DFT results

compound	system	functional	remark	result
silicon-doped AlAs (F-43m) with a dopant concentration of 6.8×10²⁰ atoms/cm³ (3.12% of the arsenic replaced)	periodic array of neutral dopants, at the undoped r2SCAN lattice	r2SCAN	not checked against measurements	change from spin-orbit coupling in the Fermi level's depth in the band (undoped host with as many holes in rigid bands) 0.077 eV
AlP (F-43m) with Se on 1.56% of the P sites (3.8×10²⁰ cm⁻³)	periodic array of neutral dopants, at the undoped r2SCAN lattice	r2SCAN	not checked against measurements	change from spin-orbit coupling in the Fermi level's depth in the band (undoped host with as many electrons in rigid bands) 0.000 eV
selenium-doped AlAs (F-43m) with a dopant concentration of 3.4×10²⁰ atoms/cm³ (1.56% of the arsenic replaced)	periodic array of neutral dopants, at the undoped r2SCAN lattice	r2SCAN	not checked against measurements	change from spin-orbit coupling in the Fermi level's depth in the band (undoped host with as many electrons in rigid bands) 0.000 eV
Ta-doped rutile GeO2 (P42/mnm) with 4.17% of the Ge sites substituted (1.5×10²¹ cm⁻³)	periodic array of neutral dopants, at the undoped r2SCAN lattice	r2SCAN	not checked against measurements; dopant states pin the Fermi level, so the carrier count is an estimate	change from spin-orbit coupling in the Fermi level's depth in the band (undoped host with as many electrons in rigid bands) 0.000 eV
silicon-doped AlAs (F-43m) with a dopant concentration of 6.8×10²⁰ atoms/cm³ (3.12% of the aluminum replaced)	periodic array of neutral dopants, at the undoped r2SCAN lattice	r2SCAN	not checked against measurements	change from spin-orbit coupling in the Fermi level's depth in the band (undoped host with as many electrons in rigid bands) 0.000 eV
Si3Ge in the P-4m2 structure with 0.521% substitution of Si by As (1.9×10²⁰ cm⁻³)	ordered alloy, periodic array of neutral dopants, site beside 2 Si and 2 Ge, at the undoped r2SCAN lattice, site symmetry mm2	r2SCAN	not checked against measurements; another form is close in energy, and other methods may prefer it	change from spin-orbit coupling in the Fermi level's depth in the band (undoped host with as many electrons in rigid bands) 0.000 eV
zirconium-doped InAs (F-43m) with a dopant concentration of 5.6×10²⁰ atoms/cm³ (3.12% of the indium replaced)	periodic array of neutral dopants, at the undoped r2SCAN+rVV10 lattice, site symmetry 222	r2SCAN	not checked against measurements; another form is close in energy, and other methods may prefer it; dopant states pin the Fermi level, so the carrier count is an estimate	change from spin-orbit coupling in the Fermi level's depth in the band (undoped host with as many electrons in rigid bands) 0.005 eV
S-doped cubic BN (F-43m) with 3.12% of the N sites substituted (2.7×10²¹ cm⁻³)	periodic array of neutral dopants, at the undoped r2SCAN lattice	r2SCAN	not checked against measurements	change from spin-orbit coupling in the Fermi level's depth in the band (undoped host with as many electrons in rigid bands) 0.000 eV
Ge:Zn (Fd-3m, 3.12 at.% substitutional, N_Zn = 1.4×10²¹ cm⁻³)	periodic array of neutral dopants, at the undoped r2SCAN lattice, conduction band edge taken at L	r2SCAN	not checked against measurements	change from spin-orbit coupling in the Fermi level's depth in the band (undoped host with as many holes in rigid bands) 0.094 eV
Ga_Cd-doped wurtzite CdSe (P63mc, 6.25% of Cd sites, 1.1×10²¹ cm⁻³)	periodic array of neutral dopants, at the undoped r2SCAN+rVV10 lattice	r2SCAN	not checked against measurements	change from spin-orbit coupling in the Fermi level's depth in the band (undoped host with as many electrons in rigid bands) 0.001 eV
magnesium-doped AlP (F-43m) with a dopant concentration of 7.6×10²⁰ atoms/cm³ (3.12% of the aluminum replaced)	periodic array of neutral dopants, at the undoped r2SCAN lattice	r2SCAN	not checked against measurements	change from spin-orbit coupling in the Fermi level's depth in the band (undoped host with as many holes in rigid bands) 0.019 eV
2H-WSe2 (space group P63/mmc) with Cl replacing 1% of the Se atoms (3.2×10²⁰ cm⁻³)	bulk layered crystal, periodic array of neutral dopants, at the undoped r2SCAN+rVV10 lattice	r2SCAN on r2SCAN+rVV10 geometries	not checked against measurements	change from spin-orbit coupling in the Fermi level's depth in the band (undoped host with as many electrons in rigid bands) -0.003 eV
InP (F-43m) with Hg on 6.25% of the In sites (1.2×10²¹ cm⁻³)	periodic array of neutral dopants, at the undoped r2SCAN+rVV10 lattice	r2SCAN	not checked against measurements	change from spin-orbit coupling in the Fermi level's depth in the band (undoped host with as many holes in rigid bands) 0.029 eV
ZnO:Bi (P6₃mc) with [Bi] = 5.9×10²⁰ cm⁻³ (1.39% of Zn sites)	periodic array of neutral dopants, at the undoped r2SCAN lattice	r2SCAN	not checked against measurements	change from spin-orbit coupling in the Fermi level's depth in the band (undoped host with as many electrons in rigid bands) 0.000 eV